Simulation summary

* Lu3Th (P6_3/mmc, hexagonal): r2SCAN (remark: the magnetic order is undecided) max. atomic moment 0.21 μB, magnetisation μ_0M 0.09 T, absolute spin polarisation at the Fermi level 8 %